Calculated properties

amorphous In-Ga-Zn-O (In:Ga:Zn = 1:3:2), Ga atom (bonded to 4 O; 3.92 Å from the defect) at interstitial H (charge -1; as H on metal; nearest metals Zn at 1.9 Å, In at 1.9 Å, Ga at 2.6 Å, In at 2.8 Å and Zn at 2.8 Å)
functional: LAK on r²SCAN geometries
remark: such values missed their lab check; a learned potential made the glass; usually not the lowest form at this charge; includes a lasting rearrangement of the glass
quadrupole coupling C_Q of ⁷¹Ga: -20.0 MHz

rearranged hydroxylated h-La2O3(0001) (OH-terminated) + 3.3 adsorbed HCl/nm², removal of one surface atom as H2O(g), lateral cell area of 1.20 nm²
functional: rev-vdW-DF2//r²SCAN+rVV10
remark: not checked against measurements; a rebuilt layer, which a real surface needn't reach; an upper bound
removal energy (at the easiest site found, with any ligands taken from the surface): 1.37 eV

aqueous cleavage of the Al-O bond of [C2H8AlO8]⁺ (SMILES O=C1[O][Al+:1](<-[OH2])(<-[OH2])(<-[OH2])(<-[OH2:2])[O]C1=O, between its mapped atoms) by water, aqua ligand exchange, in pure water, 3 extra water molecules treated explicitly
functional: DLPNO-CCSD(T)/CBS//B3LYP-D4 plus ωB97M-V/SMD solvation
remark: this method missed its lab check
Gibbs energy of the reactant complex relative to the separated reactants (25 °C): -10.7 kJ/mol
Gibbs energy of the transition state relative to the separated reactants (Al-O breaks, 25 °C): 26.5 kJ/mol
Gibbs energy of the product complex relative to the separated reactants (25 °C): -15.0 kJ/mol

W (110), bare, MoCl5 adsorbed on a full inhibitor layer of dichlorodimethylsilane (bound by SiMe2Cl2 → SiC2H6* + 2 Cl*; 2.0 per nm²), less one molecule per cell,, lateral cell area: 1.48 nm²
functional: transition-state theory on r²SCAN+rVV10
remark: not checked against measurements; the inhibitors move aside, over an unknown barrier; with estimated vibrations
Arrhenius activation energy of molecular desorption (400 °C): 6.56 eV
log10 of the prefactor of molecular desorption in s⁻¹ (400 °C): 18.7
log10 of the rate constant of molecular desorption in s⁻¹ (250 °C): -44.6
log10 of the rate constant of molecular desorption in s⁻¹ (400 °C): -30.5
log10 of the rate constant of molecular desorption in s⁻¹ (550 °C): -21.5